Simulation summary

crystal & symmetry & case & functional & remark & result \\
\hline
V3C2 & R-3c, #167 & - & PET-OMat-S (machine-learned potential) & - & elastic stiffness c44 143.0 GPa; ν_H 0.282; longitudinal acoustic velocity (polycrystalline average) 8.568 km/s; polycrystalline shear wave velocity 4.723 km/s; Debye temperature from elastic constants 720.2 K \\
Ti3Nb3GeSi2 & - & (10-10) film, about 12 Å thick (on the ordered crystal's own axes) & r²SCAN & - & calculated bandgap 0.00 eV \\
CoMoP2 & P63/mmc & neutral Co-on-P antisite, 32-atom cell, from the pure elements & SevenNet-l3i5 (machine-learned potential) & - & formation enthalpy 1.78 eV \\
CoPtNi2Al2 & P4mm, #99 & (1 1 0) slab, 8.0 Å film & HSE12s & doubtful: it includes the strain energy of another functional's geometry & surface energy γ 1.38 J m-2 \\
ζ-Ti4N3 & - & - & r²SCAN & - & cell parameter a 2.992 Å; cell length c 28.91 Å; density 5.189 g/cc; nearest-neighbor distance averaged over all atoms 2.096 Å; shortest interatomic distance 2.081 Å \\
CaIr2GaSi & - & (100) film, about 8 Å thick (on the ordered crystal's own axes), with Eu for the outermost Ca & r²SCAN & - & DOS within ~0.2 eV of E_F 0.624 states/eV per atom; spin polarization near E_F 35.18 %; largest local spin magnetic moment μ_spin 6.859 μ_B \\
LaPtI & P-3m1, #164 & - & HISS & - & electron band mass 1.04 m_e \\
MgScNi & Cmcm & - & PBEsol & - & ΔH_f -0.33 eV per atom \\
ordered Hg0.8Zn0.2Se0.4Te0.6 & Cm, #8 & point defect V_{Hg}^{×} (site 2 of 4), 30-atom cell, from the pure elements & PET-OMAD-S (machine-learned potential) & - & formation enthalpy 1.06 eV \\
ScCo2ZnGe2 & P-3m1 & Ni substituting for Co, 1 in 12 & PBEsol & - & substitutional energy -0.16 eV \\
NiAuSn6 & C2/m, #12 & - & PBEsol & - & ΔH_f -0.11 eV per atom \\
wurtzite GaAs & P63mc, #186 & point defect Sb_{Ga}, 1 in 18 & LDA & - & largest local spin magnetic moment μ_spin 0.000 μ_B \\
Ca3La3Pd4 & C2, #5 & - & SOGGA & - & DOS within ~0.4 eV of E_F 0.756 states/eV per atom \\
Al2GeSe & Pmmm, #47 & - & SevenNet-0 (machine-learned potential) & doubtful & bulk modulus 86 GPa \\
HfSn2S3Se3 & R3, #146 & - & HSE06+D3(BJ) & - & calculated largest energy gap near the Fermi level 1.143 eV; calculated HOMO-LUMO gap 1.143 eV \\
Sc2Rh5ZnB2 & P4/mbm, #127 & - & r²SCAN & - & cell parameter a 9.270 Å; cell length c 3.042 Å \\